First-principles data

[DFT-r2SCAN] Ru2HfGe (Fm-3m): bulk over shear modulus = 2.08, longitudinal sound speed = 5.53 km/s, transverse sound speed = 2.99 km/s, mean sound speed = 3.34 km/s, Debye temperature = 403 K, minimum lattice thermal conductivity = 1.1 W/(m K)
[DFT-r2SCAN] Hf6GeSb2 (P-62m) (remark: metallic, and in good metals electrons carry most of the heat): bulk over shear modulus = 2.03, longitudinal sound speed = 4.24 km/s, transverse sound speed = 2.31 km/s, mean sound speed = 2.58 km/s, Debye temperature = 278 K, minimum lattice thermal conductivity = 0.65 W/(m K)
[DFT-r2SCAN] Ba4RhAg2 (C2/m) (remark: metallic, and in good metals electrons carry most of the heat): bulk over shear modulus = 2.14, longitudinal sound speed = 2.47 km/s, transverse sound speed = 1.33 km/s, mean sound speed = 1.48 km/s, Debye temperature = 130 K, minimum lattice thermal conductivity = 0.25 W/(m K)
[DFT-r2SCAN] AuZn15 (P-6m2) (remark: metallic, and in good metals electrons carry most of the heat): bulk over shear modulus = 2.87, longitudinal sound speed = 4.07 km/s, transverse sound speed = 1.99 km/s, mean sound speed = 2.23 km/s, Debye temperature = 274 K, minimum lattice thermal conductivity = 0.76 W/(m K)
[DFT-r2SCAN] La4PtSi3 (Pmm2) (remark: metallic, and in good metals electrons carry most of the heat): bulk over shear modulus = 2.51, longitudinal sound speed = 4.00 km/s, transverse sound speed = 2.04 km/s, mean sound speed = 2.29 km/s, Debye temperature = 230 K, minimum lattice thermal conductivity = 0.51 W/(m K)
[DFT-r2SCAN] Cu3(P2O7)2 (P-1): bulk over shear modulus = 1.24, longitudinal sound speed = 4.76 km/s, transverse sound speed = 2.97 km/s, mean sound speed = 3.27 km/s, Debye temperature = 431 K, minimum lattice thermal conductivity = 1.2 W/(m K)
[DFT-r2SCAN] Cs2AgBiF6 (Fm-3m): bulk over shear modulus = 3.47, longitudinal sound speed = 3.26 km/s, transverse sound speed = 1.49 km/s, mean sound speed = 1.68 km/s, Debye temperature = 182 K, minimum lattice thermal conductivity = 0.46 W/(m K)
[DFT-r2SCAN] Y3O4Cl (Cmcm): bulk over shear modulus = 3.49, longitudinal sound speed = 5.86 km/s, transverse sound speed = 2.67 km/s, mean sound speed = 3.01 km/s, Debye temperature = 349 K, minimum lattice thermal conductivity = 0.94 W/(m K)
[DFT-r2SCAN] Ca4InSi3 (Pmm2) (remark: metallic, and in good metals electrons carry most of the heat): bulk over shear modulus = 1.32, longitudinal sound speed = 5.88 km/s, transverse sound speed = 3.61 km/s, mean sound speed = 3.98 km/s, Debye temperature = 402 K, minimum lattice thermal conductivity = 0.84 W/(m K)
[DFT-r2SCAN] CoSn8 (P-62m) (remark: metallic, and in good metals electrons carry most of the heat): bulk over shear modulus = 5.61, longitudinal sound speed = 2.90 km/s, transverse sound speed = 1.10 km/s, mean sound speed = 1.25 km/s, Debye temperature = 127 K, minimum lattice thermal conductivity = 0.33 W/(m K)
[DFT-r2SCAN] Y2CF2 (P-3m1): bulk over shear modulus = 1.66, longitudinal sound speed = 6.60 km/s, transverse sound speed = 3.81 km/s, mean sound speed = 4.23 km/s, Debye temperature = 515 K, minimum lattice thermal conductivity = 1.3 W/(m K)
[DFT-r2SCAN] Sc5CBi2Sb (P4/mmm) (remark: metallic, and in good metals electrons carry most of the heat): bulk over shear modulus = 1.76, longitudinal sound speed = 4.60 km/s, transverse sound speed = 2.62 km/s, mean sound speed = 2.91 km/s, Debye temperature = 306 K, minimum lattice thermal conductivity = 0.68 W/(m K)